* Zn-Mo co-doped wurtzite GaN with 37.5% Zn and 12.5% Mo on the cation sites, unstressed, disorder represented by a single Ga₂₄Zn₁₈Mo₆N₄₈ quasirandom cell: HSE06 (remark: this method missed its lab check; only r2SCAN+rVV10 found the lowest electronic state) computed band gap (counting any defect levels) 0.66 eV
* h-BN-like AlN with 4.17% Nd substitution on the cation sublattice, layers constrained to be planar, unstressed, disorder represented by a single Al₄₆Nd₂N₄₈ quasirandom cell: HSE06 on r2SCAN+rVV10 geometries (remark: this method missed its lab check; 4f levels left out) computed band gap (counting any defect levels) 4.27 eV
* antipolar Pbca phase of ZrO₂ with 6.25% cation-site La and 3.12% anion-site Cl substitution, unstressed, disorder represented by a single Zr₃₀La₂O₆₂Cl₂ quasirandom cell: HSE06 on r2SCAN+rVV10 geometries (remark: not checked against measurements) computed band gap (counting any defect levels) 5.12 eV
* antipolar o-Hf₀.₂₅Zr₀.₇₅O₂ (Pbca) with 12.5% La cation substitution compensated by 3.12% vacancies on the O sublattice, unstressed, disorder represented by a single Zr₂₁Hf₇La₄O₆₂ quasirandom cell: r2SCAN+rVV10 (remark: not checked against measurements) computed band gap (counting any defect levels) 4.22 eV
* non-polar orthorhombic (Pbcn) HfO2 with La on 3.12% of the cation sites and P on 3.12% of the cation sites, stress-free, one quasi-random Hf30LaPO64 cell: HSE06 on r2SCAN+rVV10 geometries (remark: not checked against measurements) computed band gap (counting any defect levels) 6.14 eV
* NaCl-type Al₀.₇₅Sc₀.₂₅N with 2.08% Mg and 2.08% Si substitution on the cation sublattice, unstressed, disorder represented by a single Al₃₄Sc₁₂SiMgN₄₈ quasirandom cell: HSE06 on r2SCAN+rVV10 geometries (remark: this method missed its lab check) computed band gap (counting any defect levels) 3.01 eV
* ZrO₂:(Sr,Ta) in the polar Pca2₁ phase, on 6.25% and 12.5% of cation sites respectively, no applied stress, one quasirandom Zr₂₆Ta₄Sr₂O₆₄ supercell, single-domain homogeneous reversal, Pbcm-mediated, O crossing from one side of the cation planes to the other: HSE06 on r2SCAN+rVV10 geometries computed band gap (at the transition state) 4.72 eV
* rhombohedrally stacked bilayer WSi₂N₄ (AbBcBbA–BcCaCcB), biaxial strain of -4%, stacking sequence read from the bottom up, capital letters denote anions: HSE06 on r2SCAN+rVV10 geometries (remark: not checked against measurements) computed band gap 3.46 eV
* polar o-phase Hf₀.₅Zr₀.₅O₂ (Pca21, No. 29) with anion-site fractions of 1.56% N and 1.56% F, unstressed, disorder represented by a single Hf₁₆Zr₁₆O₆₂NF quasirandom cell: HSE06 on r2SCAN+rVV10 geometries (remark: not checked against measurements) computed band gap (counting any defect levels) 5.33 eV
* polar orthorhombic (Pca21) ZrO2 with Mg on 6.25% of the cation sites and compensating vacancies on 3.12% of the O sites, (001) film at +2% biaxial strain, one quasi-random Zr30Mg2O62 cell, uniform polarization reversal with the polar and spacer layers swapping roles: HSE06 on r2SCAN+rVV10 geometries computed band gap (at the transition state) 5.32 eV
* superlattice of alternating (111) layers of rock-salt SrO and BaO, fully relaxed R-3m cell, repeat of 2 + 2 cation layers: HSE06 on r2SCAN+rVV10 geometries (remark: not checked against measurements) computed band gap 3.83 eV
* o-ZrO₂ (Pca2₁, polar), coherent with the (011) plane of the polar phase at +2% biaxial strain, in its own most stable orientation: LDA (remark: not checked against measurements) computed band gap 3.82 eV
* Ca-Ti co-doped wurtzite Al₀.₆₇Sc₀.₃₃N with 2.08% Ca and 2.08% Ti on the cation sites, zero stress, single Al₃₀Sc₁₆TiCaN₄₈ SQS, lowest-energy unconstrained switching path found, 48 f.u. reversed: HSE06 on r2SCAN+rVV10 geometries computed band gap (at the transition state) 2.65 eV
* Hf₀.₅Zr₀.₅O₂:(Ge,Ti) in the polar Pca2₁ phase, on 3.12% and 3.12% of cation sites respectively, zero stress, single Hf₁₅Zr₁₅GeTiO₆₄ SQS, lowest-energy unconstrained switching path found, 32 f.u. reversed: HSE06 on r2SCAN+rVV10 geometries (remark: the saddle is unconfirmed) computed band gap (at the transition state) 5.00 eV
* vacancy-compensated Zn-doped Pca2₁ ZrO₂, Zn on 3.12% of cation sites and vacancies on 1.56% of O sites, film orientation (111), biaxial strain 0%, one Zr₃₁ZnO₆₃ SQS, switching path: uniform, via tetragonal: HSE06 on r2SCAN+rVV10 geometries computed band gap (at the transition state) 5.33 eV
* polar orthorhombic (Pca21) HfO2 with Al on 12.5% of the cation sites, Si on 6.25% of the cation sites and compensating vacancies on 3.12% of the O sites, stress-free, one quasi-random Hf26Al4Si2O62 cell: HSE06 on r2SCAN+rVV10 geometries (remark: not checked against measurements) computed band gap (counting any defect levels) 5.49 eV